Task: estimate the rev-vdW-DF2 result for SiF4 adsorbed on Si-terminated C54-TiSi2(111).
Answer: F-Si bond length within the adsorbate 1.57 Å

Q: What does rev-vdW-DF2 give for Ni/Si-terminated NiSi(111) with adsorbed SiFI3?
A: The F-Si bond length within the adsorbate is 1.60 Å and the longest Si-I bond length within the adsorbate is 2.49 Å.